Calculated properties

When molybdenum incorporated on the nickel sublattice at the Σ5 (310) symmetric tilt grain boundary about [001] in CsCl-type NiAl (with 1.29 solute atoms per square nanometre) is calculated with RPBE (remark: not checked against measurements), the E_seg at the most stable site vs. the same site type in bulk NiAl (negative if bound) is -0.90 eV.
When MoCl4* dissociation to MoCl3* + Cl* on NH/Mo(110) with 7.1 NH species/nm² (slab cell with a surface area of 1.12 nm²) is calculated with RPBE//rev-vdW-DF2 (remark: the layer rearranges into a higher form than its reference, and a lower one may exist; it may split as it lands; the layer has a lower arrangement that the search missed; the search may have missed a lower arrangement of the layer), the forward barrier E_a,fwd, referenced to the adsorbed reactant is 0.29 eV.
When Al(CH3CH(CH2)CH3)Cl2* on Al/Ru-terminated RuAl(110) is calculated with detailed balance with unit sticking on r2SCAN+rVV10//rev-vdW-DF2 (remark: the same calculation in rev-vdW-DF2 missed its lab check on binding energies; the slab's lower magnetic state isn't used), the log10 of the desorption rate constant in s⁻¹ at 200 °C is -12.0, the log10 of the desorption rate constant in s⁻¹ at 300 °C is -6.7 and the log10 of the desorption rate constant in s⁻¹ at 400 °C is -3.0.
We ran r2SCAN+rVV10 on CO adsorbed on Pt(111)-(2×2)-O with 0.25 ML O in fcc hollows (coverage 0.94 per nm², reacted: CO2 (with O from the surface, unbound)) (remark: not checked against measurements; other products may be lower) and found that its reactive chemisorption energy, gas-phase reference (negative = exothermic) is -2.23 eV.
We ran ωB97M-V//ωB97X-D3(BJ) on the gas-phase dissociation Co(CO)2(NO)(py)⁺ → Co(CO)(NO)(py)⁺ + CO (py: pyridine) (remark: not checked against measurements; far from the other functionals; spin-contaminated) and found that its energy of dissociation at 0 K is 0.84 eV.
When MeOH adsorbed on bare rutile GeO2(110) (intact molecule, surface coverage 0.93 nm^-2) is calculated with r2SCAN+rVV10, the total Bader charge summed over the adsorbate atoms, net of nuclear charge is 0.09 e and the VL shift upon adsorption is -0.82 eV.
When one Ti adatom at the triangular-microfaceted B step of the Ru(0001) surface is calculated with transition-state theory on r2SCAN+rVV10 with PBEsol's prefactor (remark: this method missed its lab check on barriers; the program warned about an electronic state; the slab's magnetism may be an artefact), the terrace site-to-site jump frequency per path at 25 °C is 1.2e+06 s⁻¹, the terrace site-to-site jump frequency per path at 100 °C is 2.4e+07 s⁻¹, the terrace site-to-site jump frequency per path at 250 °C is 7.5e+08 s⁻¹ and the terrace site-to-site jump frequency per path at 400 °C is 5.1e+09 s⁻¹.
We ran rev-vdW-DF2//r2SCAN+rVV10 on XeF2 adsorbed at the hydroxylated (111) facet of bixbyite-structured In2O3 bearing 3.4 bridging OH groups per nm² (coverage 0.56 per nm², reacted: split into Xe (unbound) and 2 × F (on In), 2 Xe-F bonds opened) (remark: not checked against measurements; other products may be lower) and found that its reactive chemisorption energy, gas-phase reference (negative = exothermic) is -1.33 eV.
We ran hybrid DFT (HSE06) on the Ca_Zr-Ta_Zr associate in m-ZrO2 (charge -2, spin 1/2, about C1 symmetry, nucleus: O with 1 Zr at 1.98 Å, 1 Ta at 2.00 Å and 1 Ca at 2.35 Å, 2.0 Å from the atom with the most spin) (remark: the sign means little, as η is near 1) and found that its oxygen-17 quadrupole coupling constant (QCC) is -1.76 MHz and its electric field gradient asymmetry parameter is 0.94.
We ran PBEsol at r2SCAN's lattice on the As_B-C_As associate in cubic BAs (charge -1, C3v symmetry, local vibrational mode: the 2nd highest of 4, mostly of atoms other than the defect's C, 2-fold degenerate, in a phonon gap) (remark: its lab check passed, but had no case like this; the cell may be too small; may depend on the cell's size and k-points) and found that its ω_harm is 571 cm⁻¹.
When gaseous MoF2Cl3 (name: trichlorodifluoromolybdenum) is calculated with G0W0@ωB97X-D3(BJ)//ωB97X-D3(BJ) (remark: not checked against measurements), the ionisation energy of occupied level 7, counted from the highest, degenerate levels grouped is 12.4 eV, the ionisation energy of occupied level 8, counted from the highest, degenerate levels grouped is 13.3 eV, the ionisation energy of occupied level 9, counted from the highest, degenerate levels grouped is 13.9 eV, the ionisation energy of occupied level 10, counted from the highest, degenerate levels grouped is 14.5 eV, the ionisation energy of occupied level 11, counted from the highest, degenerate levels grouped is 14.7 eV and the ionisation energy of occupied level 12, counted from the highest, degenerate levels grouped is 16.2 eV.
When zb-GaN:Zn,W with Zn on 6.25% and W on 2.08% of cation sites (unstressed, disorder represented by a single Ga44Zn3WN48 quasirandom cell) is calculated with r2SCAN+rVV10, the average QTAIM atomic charge of Ga is 1.65 e, the average QTAIM atomic charge of Zn is 1.10 e, the average QTAIM atomic charge of W is 2.48 e and the average QTAIM atomic charge of N is -1.64 e.